1. monoclinic HfO2 (P2_1/c, #14), S atom occupying an O lattice site adjacent to a Nb atom occupying a Hf lattice site, charge -1, spin 1, on the O site with 3 Hf at a mean 2.08 Å, about C1 symmetry, nucleus: Hf with 6 O at 2.03 to 2.26 Å and 1 S at 2.53 Å, 3.48 Å from the atom with the most spin: DD-PBE0 on HSE06 geometries Voronoi spin population of the atom 0.011 electrons